{"compound": "orthorhombic LaY₃Te₄", "space_group": "#65", "system": "neutral N at an interstitial site, pure-element reservoirs, 48-atom supercell", "method": "rev-vdW-DF2", "remark": "doubtful: it includes the strain energy of another functional's geometry", "formation enthalpy [eV]": -2.55}
{"compound": "Ti₂AlN MAX phase", "system": "Ti-site Nb, sublattice concentration 1/16", "method": "r²SCAN+SOC", "remark": "doubtful: it includes the strain energy of another functional's geometry", "ΔE_sub [eV]": 0.86}